We ran HSE06 + SOC on Al0.75Ga0.25Sb/In0.4375Ga0.5625As0.125Sb0.875 on GaSb(001) and found that its electron barrier from the first layer into the second is -0.714 eV, its hole barrier from the first layer into the second is -0.370 eV, its calculated first layer's gap is 1.350 eV and its calculated second layer's gap is 0.266 eV.
When a film of Ru(0001) on SiO₂(100) (rutile type) is calculated with r2SCAN+rVV10 with HSE06 band edges, the electron barrier is 2.58 eV.
We ran r2SCAN+rVV10 with HSE06 band edges on P4₂/mnm GeO₂(110) with a Fm-3m Rh(100) overlayer (remark: this method failed a lab check: a barrier's change between two metals on one substrate) and found that its electron barrier is 1.33 eV and its hole barrier is 2.42 eV.
We ran r2SCAN+rVV10 on an Im-3m Ta(110)/R-3m RbNdO₂(0001) junction (remark: this method failed a lab check: work of separation) and found that its work of separation is 0.41 J/m².